Calculated properties

LaInZnTeSe2 [Pm] | HSE06 | mean distance from Te to its nearest neighbour 2.679 Å | mean distance from Se to its nearest neighbour 2.739 Å
Cs4Se2Te3S [#1] | HSE06 | mean distance from Te to its nearest neighbour 2.577 Å